compound & symmetry & case & functional & remark & ΔE$_{sub}$ [eV] \\
\hline
Al$_4$CuPd$_2$ & P4/mmm & indium on the aluminum site (In$_{\mathrm{Al}}$), 1/16 substitution & HSE06 & - & 0.72 \\
PtSn$_2$S$_3$Se$_3$ & P3m1 & germanium on the tin site (Ge$_{\mathrm{Sn}}$) (site 2 of 2), 1/8 substitution & rVV10 & - & 0.72 \\
InCuMg$_2$Se$_4$ & Cm & tin on the indium site (Sn$_{\mathrm{In}}$), 1/6 substitution & HSE06 & doubtful: it includes the strain energy of another functional's geometry & 1.44 \\
BeSb2 & C2/c & Se substituting for Sb (site 2 of 5), 1 in 32 & HSE06 & doubtful: the cell isn't fully relaxed & 0.11 \\
InAu & P6$_3$/mmc & lead on the indium site (Pb$_{\mathrm{In}}$), 1/16 substitution & r²SCAN & doubtful & 0.37 \\
Mg2Sc6C & Fm-3m & B substituting for C, 1 in 4 & r²SCAN & - & 1.24 \\
TiHfGe & P31m & zirconium on the hafnium site (Zr$_{\mathrm{Hf}}$), 1/9 substitution & HSE06 & doubtful: it includes the strain energy of another functional's geometry & -0.24 \\
NbTa$_4$C$_4$ & I4/m & sulfur on the carbon site (S$_{\mathrm{C}}$), 1/16 substitution & PBEsol & - & 1.45 \\
SnAlNb$_4$C$_2$ & P$\bar{6}$m2 & germanium on the carbon site (Ge$_{\mathrm{C}}$), 1/8 substitution & BEEF-vdW & - & 3.66 \\
Sc4PtZn2Ga & R-3m & Hf substituting for Sc (8-fold site), 1 in 16 & PET-OMat-S (machine-learned potential) & - & 0.57 \\
Ti3Pt & Pm-3n & Ir substituting for Pt, 1 in 8 & HSE06 & - & 0.34 \\
In$_6$As$_5$Sb & C2 & mercury on the indium site (Hg$_{\mathrm{In}}$) (next to 4 As), 1/24 substitution & PBEsol & - & 0.99 \\
GaZnHf$_4$ & P4/mcc & silicon on the gallium site (Si$_{\mathrm{Ga}}$), 1/4 substitution & AM05 & doubtful: it includes the strain energy of another functional's geometry & -1.06 \\
AgAu$_2$Pd$_5$ & Pbam & cadmium on the silver site (Cd$_{\mathrm{Ag}}$), 1/4 substitution & HSE06 & - & -1.21 \\
BeLa3AlS7 & P63 & Te substituting for S (site 1 of 3), 1 in 28 & r²SCAN & - & 1.72 \\
GaFe$_2$Sr$_3$O$_9$ & P$\bar{3}$m1 & nickel on the iron site (Ni$_{\mathrm{Fe}}$), 1/6 substitution & PBEsol & - & 2.19 \\
ErCuSi & P63/mmc & Lu substituting for Er, 1 in 8 & r²SCAN & doubtful: it includes the strain energy of another functional's geometry & 0.11 \\
β-arsenic(III) telluride & R$\bar{3}$m & palladium on the tellurium site (Pd$_{\mathrm{Te}}$) (3-fold site), 1/21 substitution & PBEsol & doubtful: it includes the strain energy of another functional's geometry & 0.64 \\
M-type gadolinium orthotantalate & - & platinum on the tantalum site (Pt$_{\mathrm{Ta}}$), 1/4 substitution & MACE-MPA-0 (machine-learned potential) & - & 10.10 \\
ZnCo$_2$Zr & Fm$\bar{3}$m & aluminum on the cobalt site (Al$_{\mathrm{Co}}$), 1/16 substitution & r²SCAN & - & 0.44 \\
NiRhScY & F$\bar{4}$3m & zirconium on the scandium site (Zr$_{\mathrm{Sc}}$), 1/8 substitution & HSE06 & - & 0.40 \\
Ga$_3$NiLa$_4$ & Pmm2 & zirconium on the lanthanum site (Zr$_{\mathrm{La}}$) (9-fold site), 1/16 substitution & r²SCAN+SOC & doubtful: it includes the strain energy of another functional's geometry & 0.58 \\
purple plague (AuAl2) & Fm-3m & Ni substituting for Al, 1 in 16 & WC & doubtful: it includes the strain energy of another functional's geometry & 1.30 \\
antiperovskite InNi$_3$N & - & cadmium on the indium site (Cd$_{\mathrm{In}}$), 1/8 substitution & r²SCAN & - & 0.07 \\